bare TiN(100), band of the umbrella of CH3 bonded to Si (3 modes per cell) at the reacting site after the step SiMe3Cl → SiMe3* + Cl*, in-plane cell area of 1.2 nm²; r²SCAN+rVV10 (remark: such values missed their lab check in r2SCAN+rVV10; the product may have lower forms); harmonic wavenumber (intensity-weighted mean): 1294 cm-1; harmonic wavenumber with D in place of H: 1004 cm-1
OH-terminated α-cristobalite SiO₂(101) with 4.9 single Si-OH groups per nm², band of the Si-O stretch of OH bonded to Si (mixed with the motion of the slab's own bonds; the lower in wavenumber of 2 such; one mode per cell) at the reacting site before the step O-HfCl3* + H2O → O-HfCl2(OH)* + HCl (earlier: HfCl4 binds at O-H and loses Cl as HCl), in-plane cell area of 1.6 nm²; r²SCAN+rVV10 (remark: such values missed their lab check in r2SCAN+rVV10); harmonic wavenumber: 929 cm-1; harmonic wavenumber with D in place of H: 908 cm-1
wurtzite GaN (P6₃mc), Nᵢ–Sc(Ga) center, charge +2, Cs symmetry, local vibrational mode: the 3rd highest of 3, in a phonon gap; PBEsol at r²SCAN's lattice (remark: its lab check passed, but had no case like this); harmonic wavenumber: 387 cm-1
amorphous InGaZnO₄ with 6.9 OH/nm², band of the Al-C stretch of CH3 bonded to Al (mixed with the skeletal bend at Al bonded to C and three O; rock of CH3 bonded to Al; one mode per cell) at the reacting site before the step O-AlMe(OiPr)* + H2O → O-Al(OH)(OiPr)* + CH4 (earlier: AlMe2(OiPr) monomer binds at O-H and loses Me as CH4), in-plane cell area of 1.2 nm²; DFT-PBEsol (remark: such values missed their lab check in r2SCAN+rVV10; one small patch, and a learned potential made the glass); harmonic wavenumber: 661 cm-1
Ru(0001) with 0.25 ML of O in hcp hollows, (2×2), band of the rock of CH3 bonded to N (mixed with the antisymmetric N-C stretch of CH3 bonded to N; the 3rd highest in wavenumber of 3 such; one mode per cell) at the reacting site after the step Hf(NMe2)4 → Hf(NMe2)3* + NMe2*, in-plane cell area of 1.0 nm²; r²SCAN+rVV10 (remark: such values missed their lab check in r2SCAN+rVV10; the product may have lower forms); harmonic wavenumber: 1036 cm-1; harmonic wavenumber with D in place of H: 803 cm-1
cubic Sc₂O₃, N(O)–F(O) center, charge -1, C1 symmetry, local vibrational mode: the only one, mainly a stretch of Sc-N; PBEsol at r²SCAN's lattice (remark: its lab check passed, but had no case like this; may lie within the host's longitudinal optical band); harmonic wavenumber: 710 cm-1
β-Si3N4(0001) with 6.0 NH2 and 6.0 NH per nm², band of the wag of H bonded to two B (mixed with the twist of BH2 bonded to B and N; wag of BH2 bonded to B and N; one mode per cell) at the reacting site after the step N-H* + B2H6 → N-B2H5* + H2, 1.5 nm² cell; rev-vdW-DF2 (remark: such values missed their lab check in r2SCAN+rVV10; the product may have lower forms); harmonic wavenumber: 1046 cm-1
bare (111)-oriented Rh, band of the symmetric C-H stretch of CH2 bonded to C and Rh (mixed with the antisymmetric C-H stretch of CH3 bonded to C; symmetric C-H stretch of CH3 bonded to C; one mode per cell) at the reacting site after the step ZnEt2 → ZnEt* + Et*, in-plane cell area of 1.0 nm²; DFT-PBEsol (remark: such values missed their lab check in r2SCAN+rVV10; the product may have lower forms); harmonic wavenumber: 2931 cm-1
alpha-Ge, Oᵢ–As(Ge) center, at the measured lattice, charge +1, C1 symmetry, local vibrational mode: the highest of 2, an asymmetric Ge-O-Ge stretch; DFT (r2SCAN); harmonic wavenumber: 848 cm-1; harmonic wavenumber (64-site cell, one k-point): 845 cm-1; harmonic wavenumber (¹⁸O in place of ¹⁶O at the defect's O): 804 cm-1
iridium(111) carrying a quarter monolayer of oxygen in fcc hollows, (2×2), band of the antisymmetric Ru-C stretch of CH bonded to two C and Ru (4 modes per cell) at the reacting site after the step RuCp2 → C10H9Ru* + H* (RuCp2 dissociates at a C-H bond of a ring), in-plane cell area of 1.0 nm²; r²SCAN+rVV10 (remark: such values missed their lab check in r2SCAN+rVV10; the product may have lower forms); harmonic wavenumber (intensity-weighted mean): 393 cm-1; harmonic wavenumber with D in place of H: 371 cm-1
alpha-quartz GeO2 (P3121), N on O's site next to P on Ge's site, charge 0, C1 symmetry, local vibrational mode: the 7th highest of 7, in a phonon gap; DFT (r2SCAN) (remark: its lab check passed, but had no case like this); harmonic wavenumber: 390 cm-1; harmonic wavenumber (¹⁵N in place of ¹⁴N at the defect's N): 389 cm-1
zincblende CdTe, Na(Cd)–Cl(Te) center, charge 0, C3v symmetry, local vibrational mode: the highest of 2, shared by the defect's Cl and Na; RPBE at r²SCAN's lattice (remark: the cell may be too small); harmonic wavenumber (64-site cell, one k-point): 229 cm-1